Simulation summary

Formula	Symmetry	Method	Effective mass of conduction electrons within the a–b plane [m0]	Electron m* (∥ c) [m0]
Tl4Sc3NpSe8	R-3m, rhombohedral	r²SCAN+rVV10	0.76	2.5